DFT results

beta-CrPO4 (Cmcm, orthorhombic), spins alternating (010) planes / PBEsol / crystal density: 3.977 g/cm3 / mean nearest-neighbour (NN) spacing: 1.607 Å
Zr2Sn (I4/mcm, tetragonal) / PBEsol / density of electronic states g(E) within roughly 0.2 eV on either side of the Fermi level: 0.536 states/eV per atom
HfZrTi2Cr2Ru2 (P-4m2) / PBEsol+DMFT / highest long-lived on-site d-electron moment in the paramagnetic (PM) phase: 1.489 μB / largest instantaneous d-shell magnetic moment: 2.418 μB / quasiparticle mass enhancement: 2.094
RhZn2Ga (P21/m, monoclinic), +0.5% biaxial strain in the (001) plane / r2SCAN / cell volume per atom: 14.1 Å^3/atom